Within r2SCAN+D3(BJ), a freestanding sheet of S6 Sn2 Zr1 (C2/m) (1 layer thick) is found to have a hole mass (harmonic mean over directions) of 0.406 m_e.
Within DFT-PBEsol, Ge1 S4 Se4 Si3 (P1) (remark: doubtful) is found to have a hole mass (harmonic mean over directions) of 0.516 m_e.
Within rVV10, Ge2 S1 Se2 Sn2 Te1 (Pm) is found to have a hole mass (harmonic mean over directions) of 0.294 m_e, a shear modulus (Hill average) of 15.34 GPa, a Young's modulus (Hill average) of 38.82 GPa, a highest zone-centre vibration of the computed cell of 271.5 cm⁻¹, an energy of mixing from SnGeSeTe and SnGeSeS in the Pm structure of 23.75 meV/atom and a Poisson's ratio (Hill average) of 0.265.
Within DFT-PBEsol, Ag2 Cl3 Cs2 I3 (Fmm2) (remark: doubtful: the gap is so narrow that the bands may be inverted) is found to have a hole mass (harmonic mean over directions) of 0.250 m_e.
Within DFT-r2SCAN, a sheet of WMoSe3Te (C2/m) (2 layers) is found to have a hole mass (harmonic mean over directions) of 1.110 m_e.
Within DFT-PBEsol, Cd1 Mg1 S3 Se1 Zn2 (Cm) is found to have a hole mass (harmonic mean over directions) of 0.387 m_e and an energy of mixing from MgCdZn2Se4 and MgCdZn2S4 in the Cm structure of 7.303 meV/atom.
Within PBEsol+U, CaMoO4 (I41/amd) (remark: doubtful) is found to have a hole mass (harmonic mean over directions) of 7.180 m_e.
Within DFT-PBEsol, Al2 Ga2 Ge1 O8 (C2/m) is found to have a hole mass (harmonic mean over directions) of 2.992 m_e, a shear modulus (Hill average) of 90.60 GPa, a Young's modulus (Hill average) of 230.6 GPa, a Poisson's ratio (Hill average) of 0.273 and a longitudinal speed of sound in a polycrystal of 7.710 km/s.